First-principles data

With HSE06 on r2SCAN geometries, we obtain for Si3Ge (space group P-4m2) in which Bi replaces 2.08% of the Si atoms (7.5×10²⁰ cm⁻³) (ordered alloy, periodic array of neutral dopants, site beside 2 Si and 2 Ge, at the undoped r2SCAN lattice, site symmetry mm2, no spin-orbit coupling) (remark: this method missed its lab check; another form is close in energy, and other methods may prefer it) an optical effective mass along c (undoped host with as many electrons in rigid bands) of 0.414 m_e and an optical effective mass perpendicular to c (undoped host with as many electrons in rigid bands) of 0.443 m_e.

With r2SCAN on r2SCAN+rVV10 geometries, we obtain for 2H-phase MoS2 (P63/mmc) with 4.17% V-for-Mo substitution (dopant concentration 7.7×10²⁰ cm⁻³) (layered bulk crystal, periodic neutral dopants, pristine r2SCAN+rVV10 cell, no SOC) (remark: the same calculation in HSE06 missed its lab check) an optical effective mass along c (undoped host with as many holes in rigid bands) of 1.07 m_e and an optical effective mass perpendicular to c (undoped host with as many holes in rigid bands) of 0.781 m_e.

With LAK on r2SCAN geometries, we obtain for the P6₃mc phase of GaN with 2.08% of its gallium atoms replaced by tin (9.2×10²⁰ cm⁻³) (non-SOC calculation, ordered array of neutral impurities, host at its undoped r2SCAN lattice constants) (remark: the same calculation in HSE06 missed its lab check) an optical effective mass along c (undoped host with as many electrons in rigid bands) of 0.390 m_e and an optical effective mass perpendicular to c (undoped host with as many electrons in rigid bands) of 0.437 m_e.

With r²SCAN, we obtain for R3m InGaZnO4 with 25% of the In atoms replaced by Si (3.1×10²¹ cm⁻³) (crystalline, Ga and Zn in distinct layers, ordered neutral dopants, lattice constants fixed at pristine r2SCAN values, SOC neglected) (remark: the same calculation in HSE06 missed its lab check) an optical effective mass along c (undoped host with as many electrons in rigid bands) of 1.01 m_e and an optical effective mass perpendicular to c (undoped host with as many electrons in rigid bands) of 0.561 m_e.

Calculations on InGaZnO4 (space group R3m) with 4% Hf substitution on the Ga sublattice (4.9×10²⁰ cm⁻³) (crystalline, Ga and Zn in distinct layers, ordered neutral dopants, lattice constants fixed at pristine r2SCAN values, SOC neglected) with r²SCAN (remark: the same calculation in HSE06 missed its lab check) yield an optical effective mass along c (undoped host with as many electrons in rigid bands) of 0.355 m_e and an optical effective mass perpendicular to c (undoped host with as many electrons in rigid bands) of 0.354 m_e.

Calculations on R3m InGaZnO4 with 11.1% of the Ga atoms replaced by Sn (1.4×10²¹ cm⁻³) (crystalline, Ga and Zn in distinct layers, ordered neutral dopants, lattice constants fixed at pristine r2SCAN values, SOC neglected) with LAK on r2SCAN geometries (remark: the same calculation in HSE06 missed its lab check) yield an optical effective mass along c (undoped host with as many electrons in rigid bands) of 0.518 m_e and an optical effective mass perpendicular to c (undoped host with as many electrons in rigid bands) of 0.444 m_e.

Calculations on R3m InGaZnO4 with 6.25% of the O atoms replaced by F (3.1×10²¹ cm⁻³) (crystal with Ga and Zn in separate layers, periodic array of neutral dopants, site beside 1 Ga and 3 Zn, at the undoped r2SCAN lattice, site symmetry 3m, no spin-orbit coupling) with TASK on r2SCAN geometries (remark: the same calculation in HSE06 missed its lab check; another form is close in energy, and other methods may prefer it) yield an optical effective mass along c (undoped host with as many electrons in rigid bands) of 1.07 m_e and an optical effective mass perpendicular to c (undoped host with as many electrons in rigid bands) of 0.549 m_e.

Calculations on SnO2 (P42/mnm) with As on 6.25% of the Sn sites (1.7×10²¹ cm⁻³) (periodic array of neutral dopants, at the undoped r2SCAN lattice, no spin-orbit coupling) with TASK on r2SCAN geometries (remark: the same calculation in HSE06 missed its lab check) yield an optical effective mass along c (undoped host with as many electrons in rigid bands) of 0.406 m_e and an optical effective mass perpendicular to c (undoped host with as many electrons in rigid bands) of 0.490 m_e.